La2Cu2Te in R-3m
functional: r²SCAN
net magnetic moment μ: 0.00 μB/atom

half-Heusler LuPtSb
functional: r²SCAN
G: 56 GPa
E-modulus: 145 GPa

Zr$_{16}$Au$_{17}$In$_{15}$ in Fmm2
functional: r²SCAN
ΔH$_f$: -0.52 eV per atom

BaSe$_3$ in P-42$_1$m
functional: r²SCAN
G: 20 GPa
E-modulus: 51 GPa

Ba$_2$YCu$_3$O$_7$(001) slab in Pmmm
functional: r²SCAN
specific surface energy: 0.77 J/m2

ScIn$_2$W$_2$N$_4$ in R-3m
functional: r2SCAN+rVV10
ΔH$_f$: -0.84 eV per atom

Ba$_2$BiMgO$_6$ in Fm-3m, neutral vacancy on the O sublattice, O-rich conditions
functional: r2SCAN+rVV10
E$_f$: -0.22 eV

Zn3RuI8 in P63mc
functional: HSE06+D3
calculated bandgap energy: 2.48 eV

SrZnO$_2$ in I-42d
functional: HSE06
ΔH$_f$: -2.06 eV per atom

GaAlN$_2$ in Pmc2$_1$
functional: r2SCAN+rVV10
V/N: 10.8 Å3/atom

Ca$_2$YAgHg$_2$O$_6$ in P2$_1$/m
functional: r²SCAN
ΔH$_f$: -2.09 eV per atom

BaRhPd$_7$Bi$_{24}$(01-12) slab in R3
functional: r2SCAN+rVV10
specific surface energy: 0.70 J/m2

W$_4$GaB$_4$(001) slab in Immm
functional: PBEsol
specific surface energy: 1.42 J/m2

SrZn$_7$Sc$_{16}$O$_{32}$ in P-43m
functional: r2SCANh
ΔH$_f$: -3.27 eV per atom

K$_3$PdH$_3$(112) slab in P4$_2$/mnm
functional: r²SCAN
remark: perhaps lowered by a distortion
specific surface energy: 0.31 J/m2

RhIr8 in I4/mmm
functional: r²SCAN
density ρ: 21.40 g cm⁻³
decomposition energy ΔE$_d$ (compound minus competing phases): -3 meV atom⁻¹
cohesive energy: 6.95 eV per atom
electronic density of states at the Fermi level N(E$_F$): 0.85 per eV per atom